DFT results

Within hybrid DFT (HSE06), N on O's site next to Na on Zn's site in wurtzite ZnO (P63mc) (charge -1, spin 1/2, about C3v symmetry, nucleus: O with 4 Zn at 1.96 to 2.01 Å, 3.01 Å from the atom with the most spin, mean of 3 alike) is found to have a ¹⁷O principal hyperfine coupling constant (smallest in magnitude) of -8.13 MHz, an intermediate-magnitude principal value of the ¹⁷O hyperfine tensor of -8.25 MHz, a ¹⁷O A-tensor eigenvalue of largest magnitude of -21.0 MHz and a core-polarization contribution to the ¹⁷O isotropic hyperfine coupling constant of 3.24 MHz.
The band of the rock of CH3 bonded to N (the 2nd highest in wavenumber of 3 such; 2 modes per cell) at the reacting site after the step O-Mo(NMe2)3* → O-MoH(NMe2)2* + MeN=CH2 (earlier: Mo(NMe2)4 binds at O-H and loses NMe2 as HNMe2) on OH-terminated α-cristobalite SiO2(101) with 4.9 single Si-OH groups per nm² (lateral cell size 1.6 nm²) was studied in DFT-PBEsol (remark: not checked against measurements; the product may have lower forms; rough, from few k-points), where its in-plane infrared intensity I_x + I_y per cell equals 3.1 km/mol.